crystal, space group, system, theory, remark, result
rhombohedral AlLaO3, R-3c, V_O–Sr_La, PBE0, a level of Sr_La–v_O may be missing, E_bind for (Sr_La–V_O)^+ formed from Sr_La^- + V_O^2+ (positive = bound) 0.38 eV; E_bind for (Sr_La–V_O)^0 formed from Sr_La^- + V_O^+ (positive = bound) 0.17 eV; E_bind for (Sr_La–V_O)^- formed from Sr_La^- + V_O^0 (positive = bound) -0.08 eV
baddeleyite (ZrO2), -, V_O–Ta_Zr, DFT-HSE06, -, E_bind for (Ta_Zr–V_O)^3- formed from Ta_Zr^0 + V_O^- + 2 e⁻ (positive = bound) 0.82 eV